Computed values

[r²SCAN+rVV10] NH₄K₅Zn₄Sn₅S₁₇ (I-4m2, tetragonal), 119Sn Mössbauer spectrum: mean isomer shift against CaSnO3 or SnO2 = 1.29 mm/s
[DFT-r2SCAN] AgSn₂P₃O₁₂ (R-3, rhombohedral), 119Sn Mössbauer spectrum: mean isomer shift against CaSnO3 or SnO2 = -0.31 mm/s